{"formula": "La3RhPd2Ga3", "sg": "P-62m", "xc": "DFT-PBEsol", "N(E) within ~0.2 eV of EF [states/eV per atom]": 0.564}